DFT results

1. Lu₂Cu₂O₅ (Pna2₁): r²SCAN formation energy per atom -2.45 eV/atom